Calculated properties

Within r2SCAN+rVV10, coplanar P_Se–V_Se defect pair in 2D 2H-WSe<sub>2</sub> (free-standing monolayer) (remark: not checked against measurements) is found to have a formation energy when neutral (from black P and solid Se) of 4.28 eV.